{"formula": "monoclinic ZrO2", "sg": "P21/c", "case": "Nb on Zr's site next to a vacancy of O, charge 0, spin 1/2, on the O site with 4 Zr at a mean 2.21 Å, about C1 symmetry, nucleus: Zr with 6 O at 2.07 to 2.22 Å, 3.39 Å from the atom with the most spin", "xc": "PBEsol on HSE06 geometries", "remark": "not checked against measurements", "⁹¹Zr quadrupole coupling constant CQ [MHz]": -42.0}